Calculated properties

At the DFT (PBEsol) level, SnGeSTe in R3m (-1.2% biaxial strain in the (0001) plane) shows a strain perpendicular to the (0001) plane of 1.351 %.